(101) face of alpha-cristobalite SiO₂ carrying 4.9 hydroxyls per square nanometre as single silanols, C atom (in C8H19HfN2; bonded to H, N, C and Hf) of the adsorbed product of the step O-Hf(NEt2)3* → O-Hf(NEt2)(NEtCHMe)* + HNEt2 (earlier: Hf(NEt2)4 binds at O-H and loses NEt2 as HNEt2), at a coverage of 0.61/nm²; r2SCAN ΔSCF on r2SCAN+rVV10 geometries (remark: its lab check passed, but had no case like this; the product may have lower forms); C 1s BE (vs. E_vac of the adsorbate-free surface, one-point calibration to experiment): 288.78 eV